Task: estimate the SCAN result for Ag3TeSeS2F (No. 8) (remark: doubtful: it includes the strain energy of another functional's geometry).
Answer: energy of mixing ΔE_mix (reference states: Ag3TeS3F and Ag3TeSe3F, both in space group R3m) -5.542 meV/atom